[PBEsol] (100)-oriented RuCo6 surface (space group C2/m), slab thickness = 7.8 Å: calculated band gap Eg = 0.00 eV
[PBE] Mg3AsP (space group Cmme): calculated band gap Eg = 0.52 eV